{"compound": "amorphous Ga-Zn oxide (Ga:Zn = 1:2)", "system": "O atom (bonded to 1 Ga and 2 Zn; to 1 Ga and 3 Zn without the defect; 2.85 Å from the defect) at an O vacancy (charge +2; the missing O was bonded to 1 Ga and 2 Zn; nearest metals Zn at 2.5 Å, Zn at 2.5 Å, Ga at 2.9 Å, Ga at 3.1 Å and Ga at 3.4 Å)", "method": "LAK on r2SCAN geometries", "remark": "such values missed their lab check; a learned potential made the glass; includes a lasting rearrangement of the glass", "quadrupole coupling C_Q of ¹⁷O [MHz]": 5.77}
{"compound": "low-density non-crystalline InGaZnO4 (mass density 5.53 g/cm³)", "system": "O atom (bonded to 2 In and 2 Ga at 1.88 to 2.24 Å), quenched sample no. 8, free of defects", "method": "LAK on r2SCAN geometries", "remark": "such values missed their lab check; a learned potential made the glass", "quadrupole coupling C_Q of ¹⁷O [MHz]": 2.50}
{"compound": "clean (0001) surface of ruthenium", "system": "reaction Ru(EtCp)(NC4H4) → Ru(EtCp)* + NC4H4* (Ru(EtCp)(NC4H4) = (ethylcyclopentadienyl)(pyrrolyl)ruthenium) at a full inhibitor layer of acetylacetone (enol) (bound by Hacac → C5H7O2* + ½ H2; 2.5 per nm²), simulation cell cross-section 1.57 nm²", "method": "r2SCAN+rVV10", "remark": "an unconfirmed saddle; the inhibitors move aside, over an unknown barrier", "reacting Ru-N distance at the transition state (shorter of two) [Å]": 2.11, "reacting Ru-N distance at the transition state (longer of two) [Å]": 3.30, "reacting Ru-C distance at the transition state (shortest of 4) [Å]": 3.29, "reacting Ru-C distance at the transition state (longest of 4) [Å]": 4.34, "reacting Ru-Ru distance at the transition state [Å]": 2.75}
{"compound": "hydroxylated monoclinic HfO2(-111), with 2.3 terminal OH and 2.3 bridging OH per nm²", "system": "C atom (bonded to 3 H and C; one of 3 alike) of intact adsorbed AlEt3, coverage 0.76 per nm²", "method": "PBEsol ΔSCF on r2SCAN+rVV10 geometries", "remark": "not checked against measurements; a bond of the surface opens", "core-level C 1s binding-energy shift (relative to C bonded to 3 H and C in gaseous AlEt3) [eV]": -1.07}
{"compound": "B-Ta2O5", "system": "Cd on the Ta site", "method": "r2SCAN with HSE06 band edges", "highest stable charge [e]": 3, "lowest stable charge [e]": -3}
{"compound": "ordinary oxygen site in the vicinity of the interface of amorphous SiO2 on amorphous InGaZnO4", "system": "0.3 Å into the amorphous SiO2 from interface 1, total charge +1, reaction: O-H → H on another O, sought towards the channel's middle", "method": "HSE", "remark": "one path at one site in one model; not checked against measurements", "forward barrier [eV]": 0.47, "reverse barrier [eV]": 0.95, "reaction energy (final less initial state) [eV]": -0.48}
{"compound": "first transition state in the aqueous cleavage of the Si-O bond of Si(OSiH3)2(SiH3)-OSiH3 (a cluster model of silicon's native oxide) by HF", "system": "3 further explicit waters, etchant at 1 mol/L, associative path; at this point: Si-F forms and 2 H transfers", "method": "B3LYP-D4/C-PCM", "Si-O distance (bond to the leaving group) [Å]": 1.659, "magnitude of the imaginary frequency [cm-1]": 447, "Si-F distance (forming bond) [Å]": 2.011, "angle between the forming bond and the bond to the leaving group [degrees]": 85}
{"compound": "Si(100)-(2×1) with F-saturated dimers (1 F on each dimer Si)", "system": "one impact of a neutral 25 eV H atom, incident along the normal, on a line that passes 1.31 Å from Si 2.5 Å below the top and 0.63 Å from Si 3.9 Å below the top, slab at 0 K, at the moment of the greatest force on the projectile", "method": "r²SCAN", "remark": "not checked against measurements; one trajectory, not a mean", "potential energy (relative to the slab at rest and the projectile far away) [eV]": 18.48}
{"compound": "neutral K atom interacting with a neutral In atom in vacuum", "system": "b = 0 trajectory on the lowest electronic state found, as a function of relative translational energy", "method": "scalar-relativistic PBE0", "remark": "not checked against measurements", "distance of closest approach (at 1 eV) [Å]": 2.407, "distance of closest approach (at 3 eV) [Å]": 2.114, "distance of closest approach (at 10 eV) [Å]": 1.753, "distance of closest approach (at 30 eV) [Å]": 1.433, "distance of closest approach (at 100 eV) [Å]": 1.101, "distance of closest approach (at 300 eV) [Å]": 0.831}
{"compound": "TiN(111) with a full monolayer of O at the next-layer N lattice sites and 1/3 ML H bonded to O", "system": "pentakis(dimethylamido)tantalum adsorbed, cell footprint 0.93 nm², gas pressure set to 10 Pa", "method": "transition-state theory on optB88-vdW//r2SCAN+rVV10", "remark": "not checked against measurements", "log10 of the equilibrium fractional coverage by the intact molecule, ignoring reactions (250 °C)": -3.2}
{"compound": "bond-breaking step MoO2Br2* → MoO2Br* + Br* on bromine-precovered molybdenum (110), 5.3 Br nm⁻²", "system": "cell cross-section 1.12 nm^2", "method": "RPBE//rev-vdW-DF2", "remark": "the barrier may be too high, as the path starts above the reactants' lowest state; the layer rearranges into a higher form than its reference, and a lower one may exist", "energy of the transition state relative to the gas-phase reactant [eV]": -0.62, "energy of the transition state less that on the clean surface, both relative to the gas [eV]": 2.45}
{"compound": "InN", "space_group": "P6_3mc, #186", "system": "I_1 stacking fault on (0001), p-type, carrier concentration 2×10²⁰ cm⁻³", "method": "r²SCAN", "expansion normal to the fault [Å]": 0.021}
{"compound": "vitreous SiO2", "system": "reaction Si-O + HBr → Si-Br + H-O of one molecule with one Si-O bond, for one representative 1.61 Å Si–O bond, attacked Si coordinated by 4 O, leaving O by 2 Si, Si–O–Si angle 158°", "method": "r2SCAN+rVV10", "remark": "not checked against measurements; a learned potential made the glass", "energy of the molecule beside the bond before it reacts (relative to the free gas and the empty glass) [eV]": -0.33}
{"compound": "perovskite BaSnO3", "system": "(001) film at +1% biaxial strain, space group P4/mmm, pseudocubic axes a ≤ b, single domain at 0 K and fixed strain", "method": "r2SCAN+rVV10 with PBEsol's Born charges and ε∞", "remark": "not checked against measurements", "permittivity between fields of ±1 MV/cm (normal to the film)": 17.7, "polarization induced by 1 MV/cm (normal to the film) [μC/cm²]": 1.47, "energy density stored at 1 MV/cm (normal to the film) [J/cm³]": 0.74}
{"compound": "4H-SiC", "space_group": "P6_3mc, #186", "system": "Fe at an interstitial site, M_tot = 3 μ_B at q = +1, M_tot = 2 μ_B at q = 0, metastable state at q = 0", "method": "HSE", "remark": "such barriers missed their lab check, and real ones can be far lower", "classical capture barrier from the configuration-coordinate curves (electron capture at charge +1) [eV]": 0.43, "Marcus capture barrier (electron capture at charge +1) [eV]": 0.21, "classical capture barrier from the configuration-coordinate curves (hole capture at charge 0) [eV]": 1.48, "Marcus capture barrier (hole capture at charge 0) [eV]": 2.05}
{"compound": "Mg substituting for one Ir atom at a depth of 1.8 Å in Ir(100)", "method": "rev-vdW-DF2", "remark": "this method missed its lab check on pure metals; the real surface reconstructs, unlike this one", "substitution energy (Mg taken from solid Mg, Ir returned to solid Ir) [eV]": -0.63, "segregation energy (from the like site 3.8 Å deep, negative if this site is favored) [eV]": -0.08}
{"compound": "pristine copper (111) substrate", "system": "surface Cu atom (bonded to 9 Cu, and to Br and Sn of the adsorbate; level with the adsorbate-free surface's top heavy atom; one of 2 alike) beside reacted SnBr4 (split into Br2Sn (on Cu) and 2 × Br (on Cu)), θ = 1.14 nm⁻²", "method": "RPBE ΔSCF on r2SCAN+rVV10 geometries", "remark": "its lab check passed, but had no case like this; other products may be lower", "core-level Cu 2p3/2 binding energy (from the Fermi level, calibrated to one measured line) [eV]": 932.78, "core-level Cu 2p3/2 binding-energy shift (relative to the substrate's own line) [eV]": -0.03}
{"compound": "amorphous Al2O3 with 7.2 OH per nm²", "system": "butylamine adsorbed, 1.11 nm² cell", "method": "optB88-vdW//r2SCAN+rVV10", "remark": "not checked against measurements; one patch of a glass that a learned potential made; the slab has a lower form", "molecular adsorption energy (negative if bound) [eV]": -1.78}
{"compound": "free-standing (001) slab of polar orthorhombic (Pca21) Hf0.5Zr0.5O2 with 6 cation layers", "system": "polar axis c, Hf and Zr in alternate planes, 1×2 cell, with 2 × (OH⁻ added on the positive face and H⁺ added on the negative face), doped with 1 La for Hf and 1 interstitial H per 53 Å² cell, dopants in the outermost cation layer at the polarization's positive face", "method": "PBEsol on r2SCAN+rVV10 geometries", "remark": "the same calculation in r2SCAN+rVV10 missed its lab check; includes a lasting rearrangement of the host with the dopants in the middle", "segregation energy from the film's middle (negative if favorable) [eV per La]": -1.580}
{"compound": "OH/NH-covered β-Si3N4(0001), with 6.0 OH nm⁻² and 6.0 NH nm⁻²", "system": "reaction O-H* + Ru(acac)3 → O-Ru(acac)2* + Hacac (Ru(acac)3 = tris(acetylacetonato)ruthenium), simulation cell cross-section 1.50 nm²", "method": "optB88-vdW//r2SCAN+rVV10", "remark": "not checked against measurements; the slab has a lower form", "reaction energy (from the separated reactants to the adsorbed products) [eV]": -1.12, "reaction energy (from the separated reactants to the separated products) [eV]": 0.31, "desorption energy of the gaseous product [eV]": 1.43}
{"compound": "the reaction COOH* → CO2* + H* on Al-terminated RuAl(100)", "method": "r2SCAN+rVV10//rev-vdW-DF2", "remark": "the same calculation in rev-vdW-DF2 missed its lab check", "activation barrier from the adsorbed reactant [eV]": 1.17}
{"compound": "vacuum-separated ZrO2 (-111) slab containing 2 cation layers and constructed from the monoclinic structure (space group P21/c)", "system": "pristine surface", "method": "r2SCAN+rVV10", "remark": "not checked against measurements", "surface energy (mean of both faces) [J/m²]": 1.3, "energy relative to the bulk monoclinic (P21/c) phase [meV per cation]": 914.5, "magnitude of the difference between its faces' vacuum levels [eV]": 0.00}